First-principles data

r²SCAN+rVV10 run on monoclinic HgCdO2 (100)/hexagonal GaN (10-10) finished: separation work = 0.98 J m-2, shortest interatomic distance across the interface = 1.47 Å, interface dipole (ID) = 0.54 eV
r²SCAN+rVV10 with HSE06 band edges run on α-Pt2Si (112) on top of orthorhombic BaMgF4 (010) (remark: this method failed a lab check: a barrier's change between two metals on one substrate) finished: Schottky barrier to the conduction band = 3.26 eV, Schottky barrier to the valence band = 6.21 eV
r²SCAN+rVV10 run on ML ZrSe2 on a Ti (10-10) electrode (remark: the sheet didn't stay whole) finished: work of separation without relaxation = 2.990 J m-2, vertical distance between the monolayer and the surface = 1.607 Å, work function Φ of the contact = 4.009 eV, E_vac(with sheet) − E_vac(without sheet) = 1.098 eV
r²SCAN+rVV10 with dielectric-dependent hybrid r²SCAN band edges run on I-42d AgAlSe2(101) on I-42d MgGeP2(101), fit 2 (remark: this method missed its lab check) finished: VBO (AgAlSe2 relative to MgGeP2) = -0.55 eV, CBO (AgAlSe2 relative to MgGeP2) = -0.03 eV